Computed values

r2SCAN meta-GGA predicts that triclinic SrGe2O5 in P-1 has a cell volume per atom of 12 Å3/atom. r2SCAN meta-GGA gives orthorhombic BaCaPd2In4 in Amm2 a cell volume per atom of 25 Å3/atom. r2SCAN+U+rVV10 predicts that tetragonal PbMnCl4 in I41/amd has a cell volume per atom of 30 Å3/atom. r2SCAN meta-GGA gives tetragonal La2CoAuN in P4/mmm a cell volume per atom of 20 Å3/atom. r2SCAN meta-GGA gives orthorhombic Lu3Pd5 in Cmcm a cell volume per atom of 19 Å3/atom. r2SCAN meta-GGA gives BaPt3Al2 in P6/mmm a cell volume per atom of 19 Å3/atom. r2SCAN meta-GGA gives orthorhombic LaPd5Sn2 in Immm a cell volume per atom of 20 Å3/atom. r2SCAN meta-GGA predicts that tetragonal NiAl8 in I4/mmm has a cell volume per atom of 15 Å3/atom. r2SCAN+rVV10 predicts that orthorhombic Ba2Pa(SH)S4 in Cmc21 has a cell volume per atom of 25 Å3/atom. r2SCAN+rVV10 gives tetragonal Tl3Re2OCl10 in I4/mmm a cell volume per atom of 26 Å3/atom. r2SCAN+rVV10 predicts that monoclinic Tl3PrS3 in P21/m has a cell volume per atom of 30 Å3/atom. r2SCAN meta-GGA predicts that tetragonal Nb2FePd in P4/mmm has a cell volume per atom of 15 Å3/atom. r2SCAN meta-GGA gives trigonal Ti2C in R-3m a cell volume per atom of 13 Å3/atom. r2SCAN meta-GGA gives cubic SrRhF6 in Fm-3m a cell volume per atom of 20 Å3/atom. r2SCAN+rVV10 gives monoclinic K2CdU2Se6 in C2/m a cell volume per atom of 31 Å3/atom. r2SCAN meta-GGA gives cubic MnCoIrGe in F-43m a cell volume per atom of 13 Å3/atom.